monoclinic FePt2Ni (space group P2/m) / SevenNet-l3i5 (machine-learned potential) / formation energy from the elements: -0.10 eV atom⁻¹